{"formula": "Hg3Tl3S", "sg": "P21/m", "xc": "DFT-r2SCAN", "bulk modulus B0 [GPa]": 23}